Computed values

* Sn2Hg3Se2Te3 (space group #12): PET-OMat-S (machine-learned potential) formation energy -0.2 eV per atom
* In4GaYN6 (space group #143): SevenNet-l3i5+D3(BJ) (machine-learned potential) formation energy -0.4 eV per atom